Simulation summary

[DFT-r2SCAN] O at the Σ11 (113)[1-10] STGB of Ir (fcc), on Ir sites, solute coverage 8.16 atoms/nm² (remark: the solute changed the boundary's structure): minimum O-Ir internuclear distance = 1.98 angstrom, net Bader charge of the O solute atom = -0.88 e, Δδn (normal expansion, relative to clean GB) = -0.39 angstrom